First-principles data

| compound | system | functional | remark | result |
|---|---|---|---|---|
| gas-phase reaction SnH3(SMe) → SnH2 + MeSH | - | PBE0-D3(BJ) | - | magnitude of the transition state's imaginary frequency 1037 cm-1; Sn-H distance in the transition state (breaking bond) 1.779 Å; Sn-S distance in the transition state (breaking bond) 2.618 Å; S-H distance in the transition state (forming bond) 1.850 Å |
| bare C54-TiSi2(001) | reaction C5H13O2Si* → C3H7* + C2H6O2Si* at a full inhibitor layer of trimethoxy(propyl)silane (bound by Si(nPr)(OMe)3 → SiC5H13O2* + CH3O*; 1.3 per nm²), 1.57 nm² cell | r2SCAN+rVV10 | this method missed its lab check on layers' densities and losses; the slab has a lower form | activation barrier 1.88 eV |